Calculated properties

According to r2SCAN, N trapped at a vacancy in Ag (Fm-3m) (N next to 5 Ag) has a shortest nitrogen-silver distance of 2.17 Å and a d(N–V_Ag) with the vacancy at the nearest ideal Ag site of 1.90 Å.